With HSE06, as a correction to r²SCAN+rVV10, we obtain for the (0001) surface of LuAl2Te2S2 (space group R-3m) (remark: about 2.3 eV less on a face of like energy) an ionisation energy (IE) of the most stable crystal face calculated with HSE06 of 7.74 eV and a depth of the HSE06 conduction band minimum below the vacuum level of 5.54 eV.